Calculations on tetragonal InPS4(100) on a hexagonal AlN(10-10) substrate with r²SCAN+rVV10 with HSE06 band edges yield a valence band offset ΔE_v (positive if lower in AlN) of 0.891 eV and a conduction band offset ΔE_c (positive if lower in AlN) of -1.29 eV.
Calculations on the CoAl/CdZnTe2(110) metal-semiconductor junction with r²SCAN with HSE06 band edges (remark: this method failed a lab check: a barrier's change between two contacts on one III–V crystal; this method failed a lab check: a barrier's change between two nitrides or other such compounds on Si or Ge) yield an n-type Schottky barrier height of 0.611 eV and a p-type Schottky barrier height of 0.866 eV.
Calculations on Al0.6875Ga0.3125Sb/In0.5Ga0.5As on In0.75Al0.25As(001) with HSE06 with spin–orbit coupling yield a conduction band offset ΔE_c (positive if lower in Al0.6875Ga0.3125Sb) of -1.04 eV, a valence band offset ΔE_v (positive if lower in In0.5Ga0.5As) of 0.375 eV, a computed band gap E_g of Al0.6875Ga0.3125Sb of 1.13 eV and a computed band gap E_g of In0.5Ga0.5As of 0.459 eV.
Calculations on a Ru3Tl electrode on a-ZrO2 with r2SCAN (remark: a learned potential made the glass) yield a separated-electrode WF of 4.16 eV and an unrelaxed W_sep of 0.620 J/m^2.
With r²SCAN+rVV10 with HSE06 band edges, we obtain for cubic AlP(110) on a cubic FeS2(100) substrate, lattice match 2 a valence band offset ΔE_v (positive if lower in FeS2) of 0.358 eV and a conduction band offset ΔE_c (positive if lower in FeS2) of 0.384 eV.
When GaP (F-43m) is measured, the bulk modulus is 88.7 GPa (zincblende). Calculations on zinc-blende GaP (F-43m) with r²SCAN+rVV10 yield a bulk modulus B of 90 GPa.
Calculations on tetragonal BaS3(101) on a tetragonal CuInSe2(101) substrate with r²SCAN+rVV10 with HSE06 band edges yield a valence band offset ΔE_v (positive if lower in CuInSe2) of -0.446 eV and a conduction band offset ΔE_c (positive if lower in CuInSe2) of 1.26 eV.
With r²SCAN+rVV10, we obtain for the tetragonal MgF2(100)/chalcopyrite-type CuPN2(101) interface a work of separation per unit area of 0.770 J/m^2, a shortest film–substrate distance of 1.93 Å and an interface dipole Δ of 0.667 eV.
With r²SCAN+rVV10 with HSE06 band edges, we obtain for cubic NaF(100) on an orthorhombic Na2PtO2(010) substrate a valence band offset ΔE_v (positive if lower in Na2PtO2) of -4.74 eV and a conduction band offset ΔE_c (positive if lower in Na2PtO2) of 0.912 eV.
With r²SCAN+rVV10, we obtain for P63/mmc MoS2(0001) on F-43m InP(111)B a work of separation per unit area of 0.351 J/m^2, a shortest film–substrate distance of 2.62 Å and an interface dipole Δ of -0.274 eV.
Calculations on a Rh(111) coating on β-YF3-structured YF3(111) with r²SCAN+rVV10 with HSE06 band edges yield an n-type Schottky barrier height of 4.46 eV.
With r²SCAN+rVV10, we obtain for the cubic BP(110)/orthorhombic CaTiO3(001) interface a work of separation per unit area of 1.44 J/m^2, a shortest film–substrate distance of 1.47 Å and an interface dipole Δ of 2.05 eV.
Calculations on the CdTe/HgxCd1−xTe (x = 0.6875) interface (substrate: CdTe(001)) with HSE06 with spin–orbit coupling yield a conduction band offset ΔE_c (positive if lower in CdTe) of -0.823 eV, a valence band offset ΔE_v (positive if lower in Hg0.6875Cd0.3125Te) of -0.338 eV, a computed band gap E_g of CdTe of 1.27 eV and a computed band gap E_g of Hg0.6875Cd0.3125Te of 0.105 eV.
With r²SCAN+rVV10, we obtain for Fm-3m Au(111) on Pnma ScAlO3(110) (remark: this method failed a lab check: work of separation) a work of separation per unit area of 0.777 J/m^2.
With r²SCAN+rVV10 with HSE06 band edges, we obtain for half-Heusler YPtSb(110) on a cubic Mg2Ge(110) substrate a valence band offset ΔE_v (positive if lower in Mg2Ge) of 0.670 eV and a conduction band offset ΔE_c (positive if lower in Mg2Ge) of 0.891 eV.
With r²SCAN+rVV10 with HSE06 band edges, we obtain for B1 HoS(100) on top of tetragonal InGaP2(100) [zincblende (110)] (remark: this method failed a lab check: a barrier's change between two metals on one substrate; 4f levels left out) an n-type Schottky barrier height of 1.16 eV and a p-type Schottky barrier height of 0.623 eV.
With r²SCAN+rVV10 with HSE06 band edges, we obtain for Fm-3m SnTe(111) on P63/mmc MoSe2(0001) a valence band offset ΔE_v (positive if lower in MoSe2) of 1.11 eV and a conduction band offset ΔE_c (positive if lower in MoSe2) of -0.0388 eV.
With r²SCAN+rVV10, we obtain for Pm-3m SrTiO3(100) on R-3m Ba2NF(10-14) a work of separation per unit area of 3.03 J/m^2, a shortest film–substrate distance of 1.83 Å and an interface dipole Δ of 2.37 eV.
Calculations on the B3 BeTe(110)/cubic BP(110) interface with r²SCAN+rVV10 yield a work of separation per unit area of 0.923 J/m^2, a shortest film–substrate distance of 2.02 Å and an interface dipole Δ of -1.07 eV.
Calculations on WLaN3 (R3c) with r2SCAN yield a shear modulus of 57 GPa and a modulus of elasticity in tension of 155 GPa.
With r²SCAN+rVV10, we obtain for the trigonal BaMg2Bi2(10-11)/orthorhombic perovskite BaTiO3(010) interface a work of separation per unit area of 0.960 J/m^2, a shortest film–substrate distance of 1.92 Å and an interface dipole Δ of 0.0626 eV.
Calculations on ε-Ti2N (P4_2/mnm) with r²SCAN+rVV10 yield an interfacial adhesion work W_adh with Zn(0001) at the r²SCAN+rVV10 level of 2.60 J/m^2 and a W_ad/W_coh with Zn(0001) (r²SCAN+rVV10) of 2.187.
Calculations on a Bi(0001) coating on rhombohedral trifluoride-structured AlF3(11−20) with r²SCAN+rVV10 with HSE06 band edges yield an n-type Schottky barrier height of 1.71 eV.
Calculations on the single-layer MoS2/TiN(100) interface with r²SCAN+rVV10 with HSE06 band edges (remark: this method failed a lab check: a barrier's change between two contacts, against spectra) yield an n-type Schottky barrier height of 0.134 eV and a p-type Schottky barrier height of 1.94 eV.